Calculated properties

a mean-field microkinetic model on optB88-vdW//rev-vdW-DF2 (worse than guessing on published processes) run on thermal ALD of Mo on Mo(110) from MoH2(EtCp)2, then NH3, then H2, doses: 10 Pa for 2 s then 100 Pa for 10 s then 100 Pa for 10 s, with 5 s purges (remark: this model missed its lab check; the precursor already loosens a ligand as it lands; the model has no sink for the precursor's carbon, so any that stays limits growth; no growth of Mo, with solid C favoured; that may be false, as this functional puts deposition too far uphill) finished: net Mo atom uptake per ALD cycle at 300 °C = 0.00 atoms/nm²